First-principles data

| Crystal | Space group | Case | Functional | Result |
|---|---|---|---|---|
| orthorhombic WMoC | Pnc2, orthorhombic | - | SCAN | density of states within about 0.4 eV of the Fermi level 0.499 states/eV per atom |
| cubic Ti2C | - | +3% isotropic strain within the (001) plane | DFT (r2SCAN) | density of states within about 0.4 eV of the Fermi level 0.532 states/eV per atom; energy relative to the unstrained cell 12.92 meV/atom; mean in-plane stress, positive in tension 5.141 GPa |
| monoclinic Pt3CoSi4 | P21/m, monoclinic | - | DFT (PBE) | density of states within about 0.4 eV of the Fermi level 0.250 states/eV per atom |
| Ti3Ta3C4Si2 | P3m1 | - | DFT (r2SCAN) | density of states within about 0.4 eV of the Fermi level 0.365 states/eV per atom |